Crystal  Symmetry  System  lab value  Method  Remark  Result
Sc2TiNbGe2  P-4m2  -  -  DFT-r2SCAN  -  heat of formation -0.78 eV per atom
C6H2B2Cl2O4  P-1  -  -  r2SCAN+D3(BJ)  -  largest B–ligand distance in the first coordination shell 1.380 Å
CsLuCl2Br2  R3m  -  -  DFT-PBEsol  doubtful  me* 1.50 m₀
La3NiGa5  P-62m  -  -  PET-OMat-S (machine-learned potential)  -  Voigt–Reuss–Hill shear modulus 25.93 GPa; Young's modulus (Voigt–Reuss–Hill average) 68.24 GPa; elastic constant C11 76.94 GPa; elastic constant C12 47.69 GPa; elastic constant C13 52.95 GPa; elastic constant C33 103.0 GPa
In3GaAl4SbAs7  Pm  (100)-plane biaxial strain: +3.6%  -  r2SCAN0  -  calculated VBM–CBM gap 1.43 eV
wurtzite-stannite Cu2HgGeS4  Pmn21  -  band gap 1.6 eV (high-temperature orthorhombic)  CAM-B3LYP  -  calculated VBM–CBM gap 4.03 eV
Co3Pt2  P-3m1  at the lattice parameters of Co3Ni2  -  BEEF-vdW  -  D(E) averaged from about 0.2 eV below to about 0.2 eV above EF 0.793 states/eV per atom; spin polarization around the Fermi energy -23.60 %; largest local spin magnetic moment μ_spin 1.638 μB
Ti8Ni  I4/mmm  -  -  DFT-r2SCAN  -  heat of formation 0.01 eV per atom
SrZnBiH  P3m1  -  -  DFT-HSE06  doubtful: it includes the strain energy of another functional's geometry  heat of formation -0.58 eV per atom
MoCo3B2  P6/mmm  -  -  PET-OMat-S (machine-learned potential)  -  elastic constant C44 174.7 GPa; ν (Hill average) 0.278; polycrystalline longitudinal sound velocity 7.165 km s⁻¹; shear sound speed (polycrystalline) 3.972 km s⁻¹; elastic Debye temperature θD 617.8 K
Fe5PtCoNi3  P4mm  -  -  DFT-PBEsol  -  V/N 11.4 A^3/atom
Al3B2Sb5  I-4m2  -  -  DFT-HSE06  -  calculated minimum direct band gap 0.762 eV
Li2CdSi  F-43m  -  -  PET-OMAD-S (machine-learned potential)  -  heat of formation -0.24 eV per atom
Sc2AsSbO8  Cmmm  -  -  DFT-HSE06  -  calculated minimum direct band gap 2.998 eV
GaAlPAs  Pmm2  (100)-plane biaxial strain: +2.25%  -  DFT (LDA)  -  V/N 21.8 A^3/atom
Rh8Au  I4/mmm  (001)-plane biaxial strain: -3%  -  r2SCAN-L  -  D(E) averaged from about 0.2 eV below to about 0.2 eV above EF 1.585 states/eV per atom